DFT results

With DFT-PBEsol, we obtain for Pb5Sn3S8 (Pmm2) a heat of formation of -0.51 eV/atom.
Calculations on the (010) face of NaPSe3 (C2/m) (7.7 Å thin film) with hybrid DFT (HSE06) yield an average nearest-neighbor distance ⟨dNN⟩ of 2.317 angstrom, a height difference between the highest and lowest nuclei in the film of 7.330 angstrom and a shortest interatomic distance of 2.111 angstrom.
With SOGGA11, we obtain for Sr-site Ag (4-fold site) in SrHfO3 (Cmcm) (1-in-8 replacement) a net spin magnetic moment per cell of 0.996 Bohr magnetons and a largest local spin magnetic moment μ_spin of 0.254 Bohr magnetons.
Calculations on Zr2ScRhCu2Al3 (Amm2) with DFT (r2SCAN) (remark: doubtful: the average over energy may be far from the value at the Fermi level itself, and can even change the other way) yield an average DOS within approximately ±0.4 eV of the Fermi level of 0.720 states/eV per atom.
With DFT (r2SCAN), we obtain for Pd-site In (next to 8 Pd and 3 Te) in Pd8GaTe2 (P-1) (1-in-24 replacement) an average DOS within approximately ±0.4 eV of the Fermi level of 0.409 states/eV per atom.
With DFT-PBEsol, we obtain for MgTi4Rh5 (P4/mmm) an average DOS within approximately ±0.2 eV of the Fermi level of 0.943 states/eV per atom.
Calculations on the (101) face of TiTa (P4/mmm) (10.3 Å thin film) with PET-OMAD-S (machine-learned potential) yield a γ_surf of 2.43 J/m2.
Calculations on Ta-site Pt in cubic Laves phase TaCr2 (1-in-8 replacement) with MS1 (remark: doubtful: it includes the strain energy of another functional's geometry) yield a substitution energy of -0.49 eV.
Calculations on Ir-site Rh in W2Ir3Co3 (P-6m2) (11.1% Rh doping) with hybrid DFT (HSE06) yield an average DOS within approximately ±0.4 eV of the Fermi level of 0.290 states/eV per atom, a spin polarisation in the vicinity of the Fermi level of -6.97 %, a net spin magnetic moment per cell of 12.43 Bohr magnetons and a largest local spin magnetic moment μ_spin of 1.772 Bohr magnetons.
With DFT (r2SCAN), we obtain for BaLa2Pt (R-3m) a heat of formation of -0.59 eV/atom.
With hybrid DFT (HSE06), we obtain for SrIrNi (Imma) an average DOS within approximately ±0.4 eV of the Fermi level of 0.474 states/eV per atom.
With hybrid DFT (HSE06), we obtain for Ba2CrO3F (P4/nmm) a largest local spin magnetic moment μ_spin of 2.500 Bohr magnetons.
With r2SCAN-L, we obtain for the neutral Mg vacancy (site 5 of 5) in Mg14GaSn (P4/mmm) (cell size N_atoms = 32) an average DOS within approximately ±0.4 eV of the Fermi level of 0.409 states/eV per atom.
Calculations on AlGe9Si2 (P1) (small pair separation) with GFN1-xTB (tight binding) yield a pair interaction energy E_int (negative values indicate attraction) of 0.004 eV.
Calculations on SrPtZn (P4/nmm) with DFT-PBEsol yield a K0 of 62 GPa.
With DFT-PBEsol, we obtain for Sr2SiF8 (C2/m) (remark: doubtful) a hole effective mass (harmonic mean over directions) of 2.558 mₑ.
Calculations on BaMgZr2O6 (I-42m) with HSE06+BSE yield a lowest direct exciton binding energy of 0.734 eV and a n_BSE(589 nm) of 2.172.
With DFT (r2SCAN), we obtain for Pt-site Sb in fluorite-type PtSn2 (Fm-3m) (1-in-8 replacement) (remark: doubtful) an average DOS within approximately ±0.4 eV of the Fermi level of 0.459 states/eV per atom.
Calculations on Pt substituting for Ni (site 2 of 3) in WNi7 (P-6m2) (1 in 21) with DFT (LDA) yield an average DOS within approximately ±0.4 eV of the Fermi level of 1.287 states/eV per atom.
With AM05, we obtain for the (110) face of Sc2PdAg (Fm-3m) (4.7 Å thin film) an average DOS within approximately ±0.2 eV of the Fermi level of 0.917 states/eV per atom.
Calculations on Sr2AgBi (Fm-3m) with MACE-MPA-0 (machine-learned potential) yield a heat of formation of -0.63 eV/atom.
With DFT (r2SCAN), we obtain for Ga substituting for Ge in CaScCu2Ge2 (P-3m1) (25% Ga) a length of lattice vector a of 4.233 angstrom, a unit-cell parameter c of 7.050 angstrom, a ⟨dNN⟩ (dopant site, 3-fold coordination) of 2.447 angstrom and a relative change in volume per atom of 0.277 %.
Calculations on Al2SiS (I-42d) with MS2 yield a CBM effective mass of 0.35 mₑ.
With DFT-PBEsol, we obtain for the (110) face of CeAl (Cmcm) (8.6 Å thin film) a γ_surf of 1.27 J/m2.